According to PBEsol on HSE06 geometries, Mg on Si's site next to interstitial F in 4H-SiC (P63mc) (4H polytype, charge +1, spin 1, on the quasi-cubic site of Si, about Cs symmetry, nucleus: Si with 4 C at 1.85 to 1.89 Å, 1.85 Å from the atom with the most spin, mean of 2 alike, the lower in isotropic coupling's size of 2 such) has a site spin magnetisation (Voronoi-cell integration) of 0.006 electrons.

At the HSE06 level, W on Hf's site in HfO2 (Pca21) (charge +1, spin 1/2, about C1 symmetry, nucleus: Hf with 7 O at 2.03 to 2.30 Å, 3.93 Å from the atom with the most spin) (remark: the electron may be partly the host's own) shows a site spin magnetisation (Voronoi-cell integration) of 0.005 electrons and a Nd↑ − Nd↓ in the atom's PAW sphere of 0.004 electrons.